Calculated properties

When an interstitial Cl atom in Sr5La5CuNi4O20 (P1, No. 1) is calculated with DFT-r2SCAN (remark: with one O atom pushed out of its site), the interstitial chlorine binding energy is -2.95 eV and the excess volume of the cell with one added Cl atom over the pristine cell is 22.2 Å³. We ran DFT-HSE06 on SrCaGe (Pnma) and found that its calculated minimum vertical gap between the valence and conduction bands is 0.88 eV. When RaGe4O9 (P321) is calculated with DFT-r2SCAN, the mass density is 5.76 g/cm³, the energy above the convex hull of competing phases is -42 meV per atom and the cohesive energy (E_coh) is 5.12 eV/atom. We ran DFT-r2SCAN on Nb6RuZn (P4/mmm, No. 123) and found that its ΔE_f is -0.06 eV/atom. We ran r2SCAN+U on YMoF6 (R-3) and found that its magnetic moment is 0.00 μB/atom. We ran DFT-r2SCAN on Zr4O5N2 (I4cm, No. 108) and found that its electron polaron level below the CBM is 0.84 eV, its electron self-trapping energy is 0.06 eV and its electron self-trapping energy at a metal or metalloid site is 0.06 eV. When Ca2MoO4 (Pbca, No. 61) is calculated with DFT-HSE06, the calculated minimum vertical gap between the valence and conduction bands is 1.79 eV, the mass density is 4.36 g/cm³ and the energy above the convex hull of competing phases is 40 meV per atom. When Ca8Pt6BNF48 (R-3, No. 148) (no spin) is calculated with r2SCAN0, the calculated VBM–CBM gap is 5.97 eV. We ran DFT-r2SCAN on TcPt8 (I4/mmm, No. 139) and found that its modulus of elasticity in shear is 80 GPa and its Young's modulus (Y) is 217 GPa. We ran DFT-r2SCAN on Ti3VMo (P21/m, No. 11) and found that its mass density is 5.96 g/cm³, its energy above the convex hull of competing phases is 8 meV per atom, its cohesive energy (E_coh) is 4.92 eV/atom and its N(E_F) is 0.97 per eV per atom. When Zn4Te3Se (P-43m) is calculated with DD-r2SCANH with spin-orbit coupling, the calculated VBM–CBM gap is 2.10 eV. We ran DFT-r2SCAN on HfIr2 (I41/amd) and found that its modulus of elasticity in shear is 126 GPa and its Young's modulus (Y) is 326 GPa. When a Bi dopant on a S site in Ag2ZnIn2S5 (Cm, No. 8) is calculated with the study of a defect (r2SCAN, against HSE06's band edges), the ΔH_f of the defect at E_F = E_VBM + E_g/2 in its most favorable growth limit is 1.55 eV. We ran DFT-r2SCAN on AgPSe (Pnma) and found that its mass density is 5.29 g/cm³, its energy above the convex hull of competing phases is 62 meV per atom, its cohesive energy (E_coh) is 3.01 eV/atom and its N(E_F) is 0.13 per eV per atom. We ran DFT-PBEsol on CuNb2CS2 (P3m1) and found that its average volume per atom is 14.3 Å³/atom. We ran RPBE on the (0001) Ca2Co2Cl surface (P63/mmc, No. 194) and found that its ΔE_H (RPBE) is -0.27 eV, its ΔE_S (RPBE) is -1.385 eV and its RPBE adsorption energy of H relative to that of S is 1.12 eV.